Computed values

Crystal; Space group; Case; Functional; Remark; Result
rutile TiO2 with 1 Ti replaced by Lu and 1 interstitial hydrogen in a supercell of 16 formula units; -; lowest arrangement found, stress-free, space group P1, the ideal rutile cell's axes a ≤ b; PBEsol; "not checked against measurements; the rutile cell can't hold a distortion that may lower it; undoped rutile TiO2 comes out much too soft; includes local shifts around the defects"; "average polar displacement of Ti along a 0.023 Å; mean Ti polar displacement along the b axis 0.014 Å; average Ti polar off-centering along c 0.037 Å"
a-InGaO (In:Ga = 1:1); -; "Ga atom (bonded to 4 O; to 5 O without the defect; 2.22 Å from the defect) at an O vacancy with one H 3.4 Å away (charge -1; as H on metal; the missing O was bonded to 3 In and 1 Ga; the metals nearest to the vacant site are In at 1.5 Å, In at 2.0 Å, Ga at 2.2 Å, In at 3.3 Å and Ga at 3.6 Å)"; r2SCAN; "such values missed their lab check; a learned potential made the glass; metals trap two of the electrons, and in HSE06 such forms are almost never as stable as charge +1"; "C_Q(⁷¹Ga) 18.8 MHz; EFG asymmetry parameter η 0.82"
gaseous SeMe(tBu)⁺; -; doublet, cation of: (tert-butyl)(methyl)selenium; ωB97X-D3(BJ); -; zero-point energy 4.345 eV
homogeneous gas-phase protolytic reaction between Hf(CH3O)2Cl2 and CH3OH producing Hf(CH3O)3Cl and HCl; -; -; CCSD(T)//ωB97X-D3(BJ); "the same calculation in ωB97M-V missed its lab check on activation energies; the saddle lies below the separated products; its basis overbinds saddles with such heavy atoms, so the barrier is probably too low"; enthalpic barrier at 298 K from infinitely separated reactants along the singlet reaction path 6.8 kJ mol⁻¹
the reaction CH3CH2I* → CH3CHI* + H* on Mo(110) precovered with 5.3 Br per nm²; -; 1.12 nm² cell; RPBE//rev-vdW-DF2; "the layer rearranges into a higher form than its reference, and a lower one may exist; the path may rise further; only an estimate, as no saddle converged; further bonds break past the saddle; the reactant is unbound in this method, so this means little; the top lies below the separated reactants or products"; activation barrier relative to the adsorbed reactant 0.36 eV
gas-phase dissociative electron attachment e⁻ + BMe3(PMe3) → BMe2(PMe3)⁻ + CH3; -; -; PBE0-D3(BJ)//ωB97X-D3(BJ); not checked against measurements; 0 K thermochemical limit for the reaction 3.86 eV
homogeneous gas-phase protolytic reaction between MoH2Cl3 and H2 producing MoH3Cl2 and HCl; -; -; PBE0-D3(BJ)//ωB97X-D3(BJ); the same calculation in ωB97M-V missed its lab check on transition metals' reaction enthalpies; H(products) − H(reactants) at 298 K 89.8 kJ mol⁻¹
HBr on the bare GaP(110) surface; -; coverage 0.80 per nm², intact; r2SCAN+rVV10; "this method missed its lab check; at best metastable, as a reacted form is lower in r2SCAN+rVV10"; adsorption energy (negative if bound) -0.43 eV
SiH3Cl(ads) → SiH3(ads) + Cl(ads) on C54 TiSi2(111) (Si termination, CH3 precoverage 10.3 nm⁻²); -; 1.36 nm² cell; r2SCAN+rVV10//rev-vdW-DF2; "the same calculation in rev-vdW-DF2 missed its lab check on clean surfaces' barriers; the surface itself rearranges; the layer rearranges into a lower form than its reference; the layer has a lower arrangement that the search missed; counts from the reactant's rearranged layer; the top may be too high, as its layer is in a higher form than the reactant's; may include a further rebuilding of the surface; the barrier may be too low, as DFT didn't follow the whole path"; activation barrier relative to the adsorbed reactant 2.41 eV
MgZnO2 (Pmc21) with Ta on 6.25% of the Mg sites (1.3×10²¹ cm⁻³); -; ordered alloy, periodic array of neutral dopants, at the undoped r2SCAN lattice, site symmetry 1, no spin-orbit coupling; HSE06 on r2SCAN geometries; "not checked against measurements; another form is close in energy, and other methods may prefer it"; "relative band velocity at EF (doped/undoped, with the dopant-array band-folding correction) 0.82; retained spectral weight (unfolded band, Fermi surface) 78 %; proportion of the band's wavefunction weight on Ta sites at E = EF 15 %; pre-doping band weight on the replaced atom at EF 0.6 %"
ScAl; Pm-3m; vacancy-assisted iron migration, on Al's site, paired with a vacancy of Al; optB86b-vdW on r2SCAN geometries; "the same calculation in r2SCAN missed its lab check; the whole cell distorts, so it may depend on the cell's size; an upper bound"; Ea for diffusion at constant cv 2.50 eV
In-Ga-Zn oxide (amorphous, 3:1:2 metal atomic ratio); -; "Zn atom (bonded to 4 O; 3.58 Å from the defect) at an O vacancy holding one H (charge -1; as H on metal; the missing O was bonded to 1 In, 1 Ga and 2 Zn; nearest metals Ga at 2.0 Å, Zn at 2.1 Å, Zn at 2.1 Å, In at 2.5 Å and Ga at 3.3 Å)"; HSE06 on r2SCAN geometries; "such values missed their lab check; a learned potential made the glass; it may ionize in a larger cell; metals trap two of the electrons, and in HSE06 such forms are almost never as stable as charge +1"; ⁶⁷Zn C_Q -21.6 MHz
4H-SiC; P6_3mc; carbon interstitial adjacent to a sulfur-on-carbon substitution, on the hexagonal site of C, net spin 1 μB at charge +1 and 0 μB at charge 0, in a metastable form at charge +1; HISS; "it has rearranged away from the named sites; one vibration describes it poorly; such values missed their lab check"; "Huang–Rhys factor for lattice relaxation after the charge-state change 0 → +1, evaluated in charge state +1 22; accepting-mode phonon energy ħΩ for charge state +1, along the +1/0 configuration coordinate 36 meV; Huang–Rhys factor for lattice relaxation after the charge-state change +1 → 0, evaluated in charge state 0 16; accepting-mode phonon energy ħΩ for charge state 0, along the +1/0 configuration coordinate 58 meV; free-to-bound emission linewidth at 0 K (hole capture in charge state 0) 0.29 eV"
TaSi2; P6_222; single additional Ge atom, having taken the site of one Si, which it pushed off; r2SCAN; -; "magnetic moment on the Ge atom 0 μB; relaxation volume 20.2 Å³; shortest Ge-Si interatomic distance 2.47 Å; shortest Ge-Ta interatomic distance 2.60 Å"
solid LaCl3; P63/m; etch reaction LaCl3(s) + Hdmae(g) → LaCl2(dmae)(g) + HCl(g) (dmae = 2-dimethylaminoethoxide); rev-vdW-DF2//r2SCAN+rVV10; only r2SCAN+rVV10 has a lab check's verdict; energy of the overall reaction per atom removed 2.80 eV
a bilayer of GaSe-type Ga2SSe (Se-Ga-Ga-S from the bottom) on GaSe with its upper layer shifted 5/12 of the cell's long diagonal from AbbA AccA stacking; -; sites lettered from the bottom, anions in capitals, strained to a common lattice, AbbA BaaB is at 1/3; r2SCAN+rVV10; not checked against measurements; "stacking energy relative to AbbA BaaB 7.47 meV per unit cell; interlayer spacing d (between the facing atomic planes) 3.388 Å; electrostatic potential of the top vacuum region relative to the bottom one -221.9 mV"
SiH(SiH3)(OH)-H with aqueous solvation; -; before any attack on the bond shown by the dash; B3LYP-D4/C-PCM; -; r(Si–H_leaving) 1.489 Å
(100)-oriented Si0.5Ge0.5 with a bare surface (tilted dimers, p(2×2) superstructure); -; "surface Si atom (bonded to 2 Si and Ge, and to C of the adsorbate; 0.4 Å below the adsorbate-free surface's top heavy atom) beside reacted Pt(MeCp)Me3 (split into C8H13Pt (on Ge and Si) and CH3 (on Si)), coverage 0.82 per nm²"; r2SCAN+rVV10; "one random arrangement of the alloy; other products may be lower"; "length of the Si–Si bond 2.36 Å; d_Si-Ge 2.52 Å; Si(surface)-C(adsorbate) bond distance 1.90 Å"
chlorinated m-HfO2(-111) with 9.2 Cl/nm²; -; ligand transfer Cl* + HBr → Br* + HCl, which hands Br to a top Hf atom (originally bonded to 4 O and 3 Cl), 1.31 nm² cell; RPBE//r2SCAN+rVV10; "r2SCAN+rVV10 missed its lab check on barriers; a lower path may exist; includes the strain of a crowded layer"; "Ea from the adsorbed state 1.58 eV; relative energy of the transition state, with the separated reactants as zero 1.62 eV; overall activation energy with desorption included, taken as the largest climb from any state to a later one 1.62 eV"
a-Ru45Si30O25; -; melt-quenched, atoms at rest; r2SCAN + Kubo-Greenwood on PBEsol geometries; "this method missed its lab check on glasses; the true value may be far higher, owing to localization; its elements have begun to separate, so it may depend on the cell's size; a learned potential made the glass"; residual resistivity ρ0 345 uOhm cm
the gas-phase dissociative electron attachment e⁻ + LaCl3(CO) → LaCl2(CO)⁻ + Cl; -; -; r2SCAN-D4//ωB97X-D3(BJ); not checked against measurements; 0 K thermochemical limit for the reaction 3.41 eV
Si2H6 adsorbed on Si(100)-(2×1), with one NH2 and one H on each dimer, and every NH2 on the same side of the row; -; coverage 0.85 per nm², reacted: split into SiNH5 (with NH2 from the surface, unbound) and SiH3 (on Si), 1 Si-Si bond opened; rev-vdW-DF2//r2SCAN+rVV10; "not checked against measurements; other products may be lower"; E_ads for reactive adsorption from the gas phase (negative if exothermic) -0.60 eV
attack of two HF molecules in water that cleaves the In–O bond of In(OH)2(H2O)-OIn(OH)2(H2O) (a molecular model of In2O3); -; 3 further explicit waters, etchant at 1 mol/L, its parts already together, a path on which the metal first binds the new group; ωB97M-V/C-PCM//B3LYP-D4; "this method missed its lab check; the change with temperature is unreliable; the metal has fewer neighbors than in many solids, so may react far more easily than its film; the metal may hold too few waters; ωB97M-V's barriers on metals are below measured ones; forms with a further bridge, which can be much lower, were left out"; log10 of the per-bond transition state theory rate in s⁻¹ at 80 °C with 1 M preformed etchant complex 5.6
bare hexagonal La2O3(0001); -; etch step CH2F2(g) → CH2F (on 1 La and 1 O) + F (on 3 La), with the surface's La-O formed (CH2F2 breaking its C-F bond), 1.20 nm² cell; transition-state theory on r2SCAN+rVV10; "not checked against measurements; a lower path may exist"; "log10 of the elementary-step rate per free surface site in s⁻¹ from the gas at p = 1 Torr and T = 25 °C -25.9; log10 of the elementary-step rate per free surface site in s⁻¹ from the gas at p = 1 Torr and T = 250 °C -13.8; log10 of the elementary-step rate per free surface site in s⁻¹ from the gas at p = 1 Torr and T = 600 °C -7.2; log10 of the elementary-step rate constant in s⁻¹ from the adsorbed state at T = 25 °C -21.4; log10 of the elementary-step rate constant in s⁻¹ from the adsorbed state at T = 250 °C -6.7; log10 of the elementary-step rate constant in s⁻¹ from the adsorbed state at T = 600 °C 1.2"
amorphous SiO2 on amorphous InGaZnO4 (model 2); -; "O atom (bonded to 1 H at 0.97 Å, 2 In at 2.14 to 2.20 Å and 1 Zn at 2.21 Å; bonded to the added H; 0.6 Å into the amorphous InGaZnO4 from the interface) at a Ga vacancy with added H (charge -2; 1.1 Å into the amorphous InGaZnO4 from the interface) in a stack"; HSE06; "one small model of the interface; includes a wider rearrangement of the stack; atoms move off their sites"; q_O (IAO, ground state) -0.84 e
intermediate in the aqueous oxidation of the Si-H bond of Si(GeH3)3-H (a cluster model of SiGe) by H2O2 with NH3; -; "3 further explicit waters, etchant at 1 mol/L, its parts already together, multistep oxidation; at this point: adduct"; B3LYP-D4/C-PCM; -; "r(Si–H_leaving) 1.492 Å; Si–O bond distance (new bond) 1.898 Å; ∠(new bond, bond to LG) 90 °"
rutile MgF2; -; bromine-on-fluorine substitution; HSE06; -; luminescence band width at 300 K for capture of an electron by the defect with charge +1 0.76 eV
In-Ga-Zn oxide (amorphous, 2:1:3 metal atomic ratio); -; "Zn atom (neighbours O at 1.90, 1.91, 2.04, 2.19 and 2.43 Å; nearest metal Zn at 2.58 Å; 2.49 Å from the defect) at interstitial H (charge +1; as a hydroxyl; nearest metals Zn at 2.4 Å, Zn at 2.5 Å, In at 2.5 Å, Ga at 2.7 Å and In at 2.7 Å)"; r2SCAN; "not checked against measurements; a learned potential made the glass; includes a lasting rearrangement of the glass; without the cell's charged background, about 0.2 eV higher per unit of positive charge; with the core hole its sign may differ"; "Zn 1s binding energy shift in the initial-state approximation, relative to the Zn mean in the pristine film 0.05 eV; Zn 1s binding energy shift without final-state effects, relative to the same atom in the absence of the defect 0.34 eV"
ML MoS2; -; one impact of a neutral 50 eV Ar atom, incident at 75° from the normal, on a line that passes 1.18 Å from S at the top and 0.63 Å from S at the top, slab at 0 K, depths below the host's highest atom, negative above it; r2SCAN molecular dynamics; one trajectory, not a mean; instantaneous depth of the bombarding particle 122 fs into the trajectory -3.84 Å
vacancy-compensated La-doped Pca2₁ Hf0.25Zr0.75O2, La on 6.25% of cation sites and vacancies on 1.56% of O sites; -; stress-free, one quasi-random Zr23Hf7La2O63 cell; r2SCAN+rVV10; -; "effective coordination number of oxygen 3.3; mean O bond length 2.145 Å"
rhombohedral LiNbO3; R3c; cerium-on-lithium substitution; DD-RSH-CAM; "less sure for a partly filled d or f shell; not checked against measurements"; (+/2+) level's depth below the conduction band minimum 1.08 eV
a-InGaO (In:Ga = 2:1); -; "In atom (neighbours O at 2.11, 2.12, 2.16, 2.19, 2.29 and 2.35 Å; nearest metal Ga at 3.05 Å; 2.94 Å from the defect) at interstitial H (charge +1; as a hydroxyl; nearest metals Ga at 2.4 Å, Ga at 2.4 Å, Ga at 2.4 Å, In at 2.8 Å and In at 2.9 Å)"; LAK ΔSCF on r2SCAN geometries; "not checked against measurements; a learned potential made the glass; without the cell's charged background, about 0.2 eV higher per unit of positive charge"; In 3d chemical shift in binding energy, referenced to the average of all In sites in the defect-free film 0.17 eV